Compound	Space group	Case	Method	Result
As2O3	Fdd2, orthorhombic	gap: HSE06, wavelength: 589, thickness: 500	r2SCAN+rVV10 with independent particles and HSE06's gap, at 589 nm	refractive index at 589 nm (for photon energies below the direct gap) 1.87; Δn at 589 nm (for hν < direct Eg) 0.113
Li2GeC3Br4	P-3m1, trigonal	-	r2SCAN+rVV10	formation energy per atom -0.82 eV/atom
MnPdAs	Pnma	-	r2SCAN	formation energy per atom -0.43 eV/atom
CdSO4	I4_1/a, tetragonal	-	HSE06	calculated Eg^dir 5.26 eV
CsBaSb	P4/nmm, tetragonal	-	r2SCAN	volumetric mass density 4.07 g/cm³; E_coh 2.73 eV/atom
CaPtF4	I4/mcm, tetragonal	-	r2SCAN	average volume per atom 13.7 A^3/atom
NaInSi2O6	C2/c, monoclinic	-	PBE	formation energy per atom -2.37 eV/atom
AgPtF6	P-1, triclinic	-	r2SCAN+rVV10	average volume per atom 13.1 A^3/atom
Na3VNF5	P-1, triclinic	-	r2SCAN+U	formation energy per atom -2.67 eV/atom
Na2CuNiF6	P21/c	-	r2SCAN+U	net magnetization 0.00 μ_B/atom
SiOS	Pm, monoclinic	-	r2SCAN	net magnetization 0.00 μ_B/atom
norbergite (Mg3SiO4F2)	-	-	DD-r2SCANH	calculated band gap Eg 9.87 eV